Within r2SCAN+U shifted to the HSE06 gap, BaMn3(PO4)3 (space group Imma) is found to have a refractive index at 589 nm (along a) of 1.36, a refractive index at 589 nm (along b) of 1.74 and a refractive index at 589 nm (along c) of 1.72.
GdNiP (space group P63/mmc) was studied in DFT-r2SCAN, where its magnetisation equals 1.64 T and its spin polarisation at Fermi level equals 39 %.
Within DFT-r2SCAN, MnFe2Ni (space group I4/mmm) is found to have an absorption of a small sphere in water (400 to 700 nm) of 9.1 μm²/μm³ and an absorption of a small sphere in water (700 to 1350 nm) of 3.6 μm²/μm³.
Within DFT-r2SCAN, GeO₂ (space group Ama2, #40) is found to have a field gradient Vzz (Ge) of 1.00 ×10²¹ V/m², a field gradient's asymmetry (Ge) of 0.28, a quadrupole coupling size (Ge) of 4.74 MHz and a highest NQR line (Ge) of 0.786 MHz.
Within DFT-r2SCAN, Cd₂ULaSb₂O₂ (space group P4mm, #99) is found to have an electrons per atom (filled shells, U 5f) of 3.1, a band centre from the Fermi level (filled shells, U 5f) of -0.72 eV, an electrons per atom (filled shells, Cd 4d) of 10, a band centre from the Fermi level (filled shells, Cd 4d) of -10.38 eV, an electrons per atom (filled shells, Sb 5s) of 1.7 and a band centre from the Fermi level (filled shells, Sb 5s) of -10.27 eV.
Within DFT-r2SCAN, Ru₂SrGe₂ (space group Fddd, #70) is found to have a wavelength (dip in reflectance) of 670 nm and a reflectance (dip in reflectance) of 41 %.
Within DFT-r2SCAN, Y2RhIr3Ga4 (space group P-4m2) is found to have a resistivity times mean free path along worst axis of 26.3 ×10⁻¹⁶ Ω m².
ZnSr₂SbN (space group P2₁/m, #11) was studied in r2SCAN+rVV10, where its electron density of states mass equals 2.1 m_e, its effective density of conduction states at 300 K equals 7.6e+19 per cm³, its distance to the next conduction band equals 0.00 eV, its hole mass equals 0.24 m_e, its hole density of states mass equals 0.47 m_e and its effective density of valence states at 300 K equals 8.1e+18 per cm³.
Within r2SCAN+rVV10, Li₂NaI₂Br (space group Cmc2₁, #36) is found to have a hole mass (along c) of 1.2 m_e and a hole mass (along b) of 3.8 m_e.
MnK₂GeSe₄ (space group I4̄2m, #121) was studied in r2SCAN+rVV10, where its electrons per atom (filled shells, K 3p) equals 6.0, its band centre from the valence band top (filled shells, K 3p) equals -13.58 eV, its electrons per atom (filled shells, Mn 3d) equals 5.3, its band centre from the valence band top (filled shells, Mn 3d) equals -2.48 eV, its electrons per atom (filled shells, Ge 4s) equals 1.3 and its band centre from the valence band top (filled shells, Ge 4s) equals -9.21 eV.
Within DFT-r2SCAN, Pt₂NiTi (space group P4/mmm, #123) is found to have a mean Bader basin volume (Ti) of 8.7 Å³, a mean Bader basin volume (Ni) of 11.2 Å³ and a mean Bader basin volume (Pt) of 17.9 Å³.
Within r2SCAN+rVV10, Cs2B12I12 (space group R-3) is found to have a bulk over shear modulus of 2.66, a longitudinal sound speed of 1.97 km/s, a transverse sound speed of 0.99 km/s, a mean sound speed of 1.11 km/s, a Debye temperature of 106 K and a minimum lattice thermal conductivity of 0.23 W/(m K).
Al₃Pt₂Y (space group P6/mmm, #191) was studied in DFT-r2SCAN, where its colour CIELAB (L*) equals 78, its colour CIELAB (a*) equals 1, its colour CIELAB (b*) equals 6 and its colour CIELAB (C*) equals 6.
Within DFT-r2SCAN, Zn₃IrNi₁₂ (space group P4/mmm, #123) is found to have a volume of 11 Å³ per atom.
Pr₂₁Fe₈C₁₂Bi₇ (space group Fm3̄m, #225) was studied in DFT-r2SCAN, where its unscreened plasma energy of free electrons equals 0.96 eV, its lowest plasmon equals 13.47 eV, its sunlight absorbed by an opaque piece equals 55 %, its daylight through a 10 nm film equals 34 % and its mean interband ε2 from 800 to 2500 nm equals 22.
Within DFT-r2SCAN, Cu₂Mg₉Y (space group I4₁/amd, #141) is found to have an interband ε2 (3 eV) of 8.4 and an interband ε2 (5 eV) of 2.0.